First-principles data

With HSE, we obtain for the B–F complex (B_Ga–F_N) in wurtzite gallium mononitride in P6₃mc (charge +1, spin 1/2, about C1 symmetry, nucleus: Ga with 3 N at 1.95 to 1.96 Å, with the most spin) (remark: this charge is never the stable one) a quadrupole coupling eQVzz/h of ⁶⁹Ga of 26.2 MHz, a field-gradient asymmetry η of 0.15, a net spin on the atom (in its Voronoi cell) of 0.378 electrons, a net s spin on the atom (in its PAW sphere) of 0.116 electrons, a net p spin on the atom (in its PAW sphere) of 0.136 electrons and a net d spin on the atom (in its PAW sphere) of 0.003 electrons.